We ran r²SCAN on ThCoSi (space group P6<sub>3</sub>/mmc) and found that its rise of the highest Raman-active line for 1% of linear compression is 17.9 cm⁻¹. We ran r²SCAN on RuIr<sub>3</sub>BeSi<sub>2</sub> (space group Pnma) and found that its rise of the highest Raman-active line for 1% of linear compression is 24.9 cm⁻¹.